compound  space group  method  remark  result
NaAlTe₂  Amm2  r2SCAN+D3(BJ)  -  density of states N(E) averaged over approximately EF ± 0.4 eV 0.337 states/eV per atom
TiMoGe₂Si₂  F222  DFT-PBE  -  formation energy per atom -0.35 eV per atom
ordered InP₀.₅Sb₀.₅  P3m1  PET-OMAD-S (machine-learned potential)  without LO-TO splitting  highest Γ-point phonon frequency 287 cm-1
InSbSeTe₂  R3m  PET-MAD-S 1.6+D3(BJ) (machine-learned potential)  -  C44 7.17 GPa; Poisson's ratio (Voigt–Reuss–Hill average) 0.402